DFT results

When gas-phase FeOF fragmenting into FeF and atomic oxygen is calculated with r²SCAN-D4//ωB97X-D3(BJ) (remark: not checked against measurements; a ground state's spin is unsure), the energy required to break the bond at T = 0 K is 4.90 eV.
When gas-phase BeCl$_{2}$ fragmenting into BeCl and atomic chlorine is calculated with CCSD(T)//ωB97X-D3(BJ) (remark: not checked against measurements), the energy required to break the bond at T = 0 K is 5.57 eV.
We ran PBE0-D3(BJ)//ωB97X-D3(BJ) on CF$_{3}$OH → CF$_{3}$ + OH (gas phase) (parent molecule: trifluoromethanol) (remark: not checked against measurements) and found that its energy required to break the bond at T = 0 K is 4.71 eV.
We ran ωB97M-V//ωB97X-D3(BJ) on the gas-phase dissociation Ta(NMe2) → Ta + NMe2 (remark: not checked against measurements; an atom's spin-orbit lowering may be too small) and found that its energy required to break the bond at T = 0 K is 3.41 eV.
When gas-phase BHI$_{2}$ fragmenting into BHI and atomic iodine is calculated with PBE0-D3(BJ)//ωB97X-D3(BJ) (remark: not checked against measurements), the energy required to break the bond at T = 0 K is 3.54 eV.
When the gas-phase dissociation Zr(iPr)Cl3 → Zr(iPr)Cl2 + Cl is calculated with r²SCAN-D4//ωB97X-D3(BJ) (remark: not checked against measurements), the energy required to break the bond at T = 0 K is 5.06 eV.
We ran PBE0-D3(BJ)//ωB97X-D3(BJ) on the gas-phase dissociation MoCp(NH2) → Mo(NH2) + Cp (remark: not checked against measurements; a structure keeps a stray imaginary mode) and found that its energy required to break the bond at T = 0 K is 3.74 eV.
When the gas-phase dissociation Mg(NMe2) → Mg + NMe2 is calculated with CCSD(T)//ωB97X-D3(BJ) (remark: not checked against measurements), the energy required to break the bond at T = 0 K is 1.31 eV.
When cleavage of the AlCl2–OH bond in gas-phase AlCl2(OH) is calculated with B2GP-PLYP-D3(BJ)//ωB97X-D3(BJ) (remark: not checked against measurements), the energy required to break the bond at T = 0 K is 5.39 eV.
When the gas-phase dissociation EtNH2 → NH2CH2CH2 + H (parent molecule: ethylamine) is calculated with ωB97M-V//ωB97X-D3(BJ) (remark: not checked against measurements), the energy required to break the bond at T = 0 K is 4.30 eV.
When BCl$_{2}$(NH$_{2}$) → BCl$_{2}$ + NH$_{2}$ (gas phase) is calculated with ωB97M-V//ωB97X-D3(BJ) (remark: not checked against measurements), the energy required to break the bond at T = 0 K is 5.87 eV.
When the gas-phase dissociation InCl2(OtBu) → InCl(OtBu) + Cl is calculated with r²SCAN-D4//ωB97X-D3(BJ) (remark: not checked against measurements), the energy required to break the bond at T = 0 K is 3.63 eV.
We ran PBE0-D3(BJ)//ωB97X-D3(BJ) on the gas-phase dissociation SiH2MeCl → SiH2Cl + CH3 (remark: not checked against measurements) and found that its energy required to break the bond at T = 0 K is 3.74 eV.
When the gas-phase dissociation TaF2(OH) → TaF2 + OH is calculated with B2GP-PLYP-D3(BJ)//ωB97X-D3(BJ) (remark: not checked against measurements; a ground state's spin is unsure), the energy required to break the bond at T = 0 K is 5.64 eV.
We ran r²SCAN-D4//ωB97X-D3(BJ) on gas-phase PH(CF$_{3}$) fragmenting into P(CF$_{3}$) and atomic hydrogen (remark: not checked against measurements) and found that its energy required to break the bond at T = 0 K is 3.25 eV.
We ran r²SCAN-D4//ωB97X-D3(BJ) on the gas-phase dissociation VCl3(NMe2) → VCl2(NMe2) + Cl (remark: not checked against measurements) and found that its energy required to break the bond at T = 0 K is 3.81 eV.
We ran r²SCAN-D4//ωB97X-D3(BJ) on the dissociation of gaseous Lu(OH) into Lu and OH (remark: not checked against measurements; an atom's spin-orbit lowering may be too small) and found that its energy required to break the bond at T = 0 K is 5.82 eV.
When the gas-phase dissociation InMe(NiPr2) → In(NiPr2) + CH3 is calculated with B2GP-PLYP-D3(BJ)//ωB97X-D3(BJ) (remark: not checked against measurements), the energy required to break the bond at T = 0 K is 0.61 eV.
We ran PBE0-D3(BJ)//ωB97X-D3(BJ) on the gas-phase dissociation HfCp2(NH2) → HfCp2 + NH2 (remark: not checked against measurements; a ground state's spin is unsure) and found that its energy required to break the bond at T = 0 K is 4.43 eV.
When the gas-phase dissociation Hf(EtCp)(NMe2)3 → Hf(NMe2)3 + EtCp is calculated with B2GP-PLYP-D3(BJ)//ωB97X-D3(BJ) (remark: not checked against measurements), the energy required to break the bond at T = 0 K is 4.51 eV.
We ran CCSD(T)//ωB97X-D3(BJ) on the gas-phase dissociation MeOH → CH2OH + H (parent molecule: methanol) (remark: not checked against measurements) and found that its energy required to break the bond at T = 0 K is 4.07 eV.
We ran PBE0-D3(BJ)//ωB97X-D3(BJ) on gas-phase LaI$_{2}$(OH) fragmenting into LaI(OH) and atomic iodine (remark: not checked against measurements) and found that its energy required to break the bond at T = 0 K is 3.90 eV.
When gas-phase WOF$_{4}$ fragmenting into WF$_{4}$ and atomic oxygen is calculated with CCSD(T)//ωB97X-D3(BJ) (remark: not checked against measurements), the energy required to break the bond at T = 0 K is 7.13 eV.
We ran PBE0-D3(BJ)//ωB97X-D3(BJ) on the gas-phase dissociation BuPO3H2 → CH3CH2CH2CH2P(O)OH + OH (parent molecule: butylphosphonic acid) (remark: not checked against measurements) and found that its energy required to break the bond at T = 0 K is 4.92 eV.
We ran ωB97M-V//ωB97X-D3(BJ) on the gas-phase dissociation AlEtCl2 → AlCl2 + C2H5 (remark: not checked against measurements) and found that its energy required to break the bond at T = 0 K is 3.42 eV.
When the gas-phase dissociation MeOCH2CH2OMe → CH3OCH2CH2OCH2 + H (parent molecule: 1,2-dimethoxyethane) is calculated with PBE0-D3(BJ)//ωB97X-D3(BJ) (remark: not checked against measurements), the energy required to break the bond at T = 0 K is 3.92 eV.
When the gas-phase dissociation InClI2 → InI2 + Cl is calculated with B2GP-PLYP-D3(BJ)//ωB97X-D3(BJ) (remark: not checked against measurements), the energy required to break the bond at T = 0 K is 3.52 eV.
When gas-phase BClBr fragmenting into BCl and atomic bromine is calculated with PBE0-D3(BJ)//ωB97X-D3(BJ) (remark: not checked against measurements), the energy required to break the bond at T = 0 K is 3.01 eV.
We ran ωB97M-V//ωB97X-D3(BJ) on gas-phase CHI$_{3}$ fragmenting into CHI$_{2}$ and atomic iodine (remark: not checked against measurements) and found that its energy required to break the bond at T = 0 K is 1.84 eV.
We ran ωB97M-V//ωB97X-D3(BJ) on gas-phase RhO$_{3}$ fragmenting into RhO$_{2}$ and atomic oxygen (remark: not checked against measurements; the double hybrid and the other functionals disagree; spin-contaminated) and found that its energy required to break the bond at T = 0 K is 2.85 eV.
We ran B2GP-PLYP-D3(BJ)//ωB97X-D3(BJ) on IrBr(CO) → IrBr + CO (gas phase) (remark: not checked against measurements) and found that its energy required to break the bond at T = 0 K is 2.66 eV.
When the gas-phase dissociation SiH2(NCMe) → SiH2 + MeCN (NCMe: acetonitrile) is calculated with r²SCAN-D4//ωB97X-D3(BJ) (remark: not checked against measurements), the energy required to break the bond at T = 0 K is 1.15 eV.